Computed values

[DFT-PBE] SrAl2Ga2 [P-3m1]: density of states within about 0.2 eV of the Fermi level = 0.414 states/eV per atom, Drude plasma energy (mean over directions) = 4.588 eV, Drude plasma energy (in the basal plane) = 5.061 eV, resistivity times mean free path, ρλ (mean over directions) = 17.03 10⁻¹⁶ Ω m², resistivity times mean free path, ρλ (in the basal plane) = 14.06 10⁻¹⁶ Ω m²